Calculated properties

Q: What does PBEsol + Boltzmann transport with a constant relaxation time give for orthorhombic NiTaB2 (Pnma) (crystal structure from r2SCAN, cell edges b, a, c in order of increasing length) (remark: the same calculation in r2SCAN missed its lab check on Hall coefficients for a constant mean free path; a component's sign depends on the scattering that is assumed; so anisotropic that a polycrystal's value can lie far from the mean)?
A: The ordinary RH at 295 K (H ∥ a, low-field limit, negative if electron-like) is -5.27 ×10⁻¹⁰ m³/C, the low-field ordinary Hall constant at 295 K for a field applied along the b direction (positive if hole-like) is 7.07 ×10⁻¹⁰ m³/C, the low-field ordinary Hall coefficient RH at 295 K for B ∥ c is 0.347 ×10⁻¹⁰ m³/C and the orientation-averaged normal Hall coefficient at 295 K (low field, negative for n-type conduction) is 0.715 ×10⁻¹⁰ m³/C.

Q: What does ωB97X-D3(BJ) give for the product complex of the gas-phase reaction Si(CH3)3(N(CH3)2) + Si(NH2)(OSiH3)3 → Si(CH3)3(NHSi(OSiH3)3) + HN(CH3)2 (singlet; second reactant: a molecular model of an amino group on oxide; surface modeled: silicon oxynitride)?
A: The r(H–N) for the bond made in the reaction is 1.01 Å and the Mayer bond order of the H–N bond formed in the reaction is 0.97.

Task: estimate the DD-r2SCAN result for a vacant magnesium site adjacent to magnesium-site lithium in cubic MgO (magnesium oxide) (Fm-3m) (lowest-energy configuration for each charge state) (remark: not checked against measurements).
Answer: (0/1−) level relative to the valence band maximum 1.79 eV, pressure coefficient of the (0/-1) transition level relative to the valence band maximum -10 meV/GPa and rate of change with pressure of EC − ET for the (0/-1) level 74 meV/GPa

Q: What does LAK on r2SCAN geometries give for a Ga atom (bonded to 5 O; to 4 O without the defect; 3.88 Å from the defect) at an O vacancy holding two H (charge 0; as two H on metals; the missing O was bonded to 3 Ga; nearest metals Ga at 1.6 Å, Ga at 2.2 Å, Ga at 3.1 Å, Zn at 3.2 Å and Ga at 3.3 Å) in amorphous Ga-Zn oxide (Ga:Zn = 2:1) (remark: such values missed their lab check; a learned potential made the glass)?
A: The gallium-71 quadrupolar coupling C_Q is -10.6 MHz.

Q: What does r2SCAN give for hexagonal TaN (tantalum nitride) (P-6m2) (WC-type, (0001)[2-1-10] shear, other stress components relaxed) (remark: past the first instability in r2SCAN)?
A: The τ_true(γ = 17.5%) is 35.5 GPa, the τ_true(γ = 21%) is 38.7 GPa, the τ_true(γ = 24.5%) is 40.4 GPa, the τ_true(γ = 28%) is 39.8 GPa and the τ_true(γ = 31.5%) is 36.8 GPa.

Q: What does r2SCAN give for a Ga atom (bonded to 5 O; 2.44 Å from the defect) at interstitial H (charge +1; as a hydroxyl; nearest metals Zn at 2.4 Å, Zn at 2.4 Å, Zn at 2.4 Å, Ga at 2.4 Å and In at 2.7 Å) in low-density amorphous InGaZnO4 (5.53 g/cm³) (remark: such values missed their lab check; a learned potential made the glass)?
A: The gallium-71 quadrupolar coupling C_Q is 18.6 MHz and the asymmetry parameter of the nuclear quadrupole interaction is 0.14.

Q: What does r2SCAN give for an O atom (bonded to 2 In, 1 Ga and 1 Zn; 3.97 Å from the defect) at an O vacancy holding one H (charge -1; as H on metal; the missing O was bonded to 1 In and 2 Ga; nearest metals Ga at 1.9 Å, In at 2.0 Å, Ga at 2.7 Å, Zn at 3.1 Å and Zn at 3.3 Å) in amorphous In-Ga-Zn oxide (In:Ga:Zn = 2:1:1) (remark: such values missed their lab check; a learned potential made the glass; it may ionize in a larger cell; metals trap two of the electrons, and in HSE06 such forms are almost never as stable as charge +1)?
A: The ¹⁷O C_Q is 1.80 MHz and the asymmetry parameter of the nuclear quadrupole interaction is 0.09.

Q: What does rev-vdW-DF2 give for CH2CHI adsorbed on Rh(111) (remark: this method missed its lab check on binding energies; some starts fell apart, so it may be short-lived)?
A: The harmonic free energy of adsorption at 10 Pa and 200 °C is -0.82 eV, the harmonic free energy of adsorption at 10 Pa and 300 °C is -0.56 eV and the harmonic free energy of adsorption at 10 Pa and 400 °C is -0.30 eV.

Q: What does r2SCAN give for a Ga atom (bonded to 5 O; to 6 O without the defect; 2.09 Å from the defect) at an O vacancy (charge +2; the missing O was bonded to 3 In and 1 Ga; nearest metals Ga at 2.1 Å, In at 2.2 Å, In at 2.6 Å, In at 2.6 Å and Ga at 3.3 Å) in amorphous In-Ga oxide (In:Ga = 2:1) (remark: not checked against measurements; a learned potential made the glass; without the cell's charged background, about 0.2 eV higher per unit of positive charge; with the core hole its sign may differ)?
A: The initial-state Ga 1s binding energy relative to the average for gallium in the defect-free film is 0.36 eV and the initial-state ΔBE(Ga 1s) vs. the same atom without the defect is 0.41 eV.

Q: What does r2SCAN+rVV10 give for monoclinic (P21/c) HfO2 (clamped to the polar phase's (011) plane at +2% biaxial strain, in its own lowest orientation)?
A: The monoclinic angle is 94.2 °, the V/N_cation is 32.64 Å^3 and the σ∥ (mean in-plane stress, tensile positive) is -4.1 GPa.

Task: estimate the LDA on r2SCAN+rVV10 geometries result for an isolated slab with 4 metal-atom layers built from bulk P42/nmc ZrO2 in the (001) orientation (Miller indices referred to a 3.6 × 3.6 × 5.2 Å cell, 2 H2O adsorbed per 26 Å² surface cell on each side) (remark: not checked against measurements).
Answer: parent-crystal ΔE vs. bulk monoclinic (P21/c) 54.7 meV per cation

Task: estimate the ωB97M-V/SMD//B3LYP-D4 result for the third transition state in the aqueous cleavage of the Si-O bond of Si(OH)2-O in the ring Si(OH)2O(SiH2O)3 (a cluster model of SiO2) by H3PO4 (3 further explicit waters, etchant at 1 mol/L, associative path; at this point: Si-O breaks).
Answer: Si(central)–O(leaving) Wiberg index 0.22, IAO net charge q(Si) of the central atom 1.90 e and IAO partial charge of the leaving oxygen atom -0.86 e